First-principles data

- Ag2BaP4 in Fddd: r²SCAN+rVV10 magnetic moment 0.00 μB/atom
- NbGe2 (niobium digermanide) in Pnma: DFT (r2SCAN) magnetic moment 0.00 μB/atom
- BaPb2O in P4/nmm: r²SCAN+rVV10 magnetic moment 0.00 μB/atom
- Be3Ca2FN3 in Cmce: hybrid DFT (HSE06) magnetic moment 0.00 μB/atom
- Sc2(CN2)3 (scandium carbodiimide) in R-3c: DFT (r2SCAN) magnetic moment 0.00 μB/atom
- CuHf5Sb3 in P6_3/mcm: DFT (r2SCAN) magnetic moment 0.00 μB/atom
- AcB6LuO18Ra6 in R-3: PBE0 magnetic moment 0.00 μB/atom
- In2NiO4 in P4_122: r²SCAN+U magnetic moment 0.00 μB/atom
- CSnV2 MAX phase in P6_3/mmc: DFT (r2SCAN) (remark: the magnetic order is undecided) magnetic moment 0.00 μB/atom
- In2Se3 in Pc: DFT (r2SCAN) magnetic moment 0.00 μB/atom
- Cs3CuO2 in P41212: r²SCAN+U magnetic moment 0.00 μB/atom
- Cd4P3Sb in Pc: r²SCAN+rVV10 magnetic moment 0.00 μB/atom
- Au3Mg4Pd in Im-3m: DFT (r2SCAN) magnetic moment 0.00 μB/atom
- Co3Lu5 in P4/ncc: DFT-PBEsol magnetic moment 0.00 μB/atom
- CuRu3O12 in R3c: r²SCAN+U (remark: the magnetic order is undecided) magnetic moment 0.06 μB/atom
- Au8Ga14K in I4mm: r²SCAN+rVV10 magnetic moment 0.00 μB/atom
- AuPtTe4 in P2/m: r²SCAN+rVV10 magnetic moment 0.00 μB/atom
- GePbSn2Te4 in Pm: r²SCAN+rVV10 magnetic moment 0.00 μB/atom
- Cr2LiTe4 in C2/m: DFT (r2SCAN) magnetic moment 0.78 μB/atom
- KBa2PbTi2Nb2O12 in P-4m2: DFT (r2SCAN) magnetic moment 0.00 μB/atom
- ClCuIn2Se3 in Cm: HSE06+D3 magnetic moment 0.00 μB/atom
- RaS3Sn in P6_3/mmc: r²SCAN+rVV10 magnetic moment 0.00 μB/atom
- CrF6Rh in R32: r²SCAN+U magnetic moment 0.00 μB/atom
- LiBa3Ca4 in R-3m: DFT (r2SCAN) magnetic moment 0.00 μB/atom
- ZnTiN2 in P3m1: DFT (r2SCAN) magnetic moment 0.00 μB/atom
- IrPtTe2 in R3m: r²SCAN+D4 magnetic moment 0.00 μB/atom
- PtAlSi in F-43m: DFT (r2SCAN) magnetic moment 0.00 μB/atom
- F8MoNb in Cmmm: r²SCAN+U+rVV10 magnetic moment 0.00 μB/atom
- CdF5Ga in C2/c: DFT (r2SCAN) magnetic moment 0.00 μB/atom
- B2BeS4 in I-4: DFT (r2SCAN) magnetic moment 0.00 μB/atom
- InIrO6Sr2 in C2/m: DFT (r2SCAN) magnetic moment 0.00 μB/atom
- AlGaK2Sn4 in Cc: DFT (r2SCAN) magnetic moment 0.00 μB/atom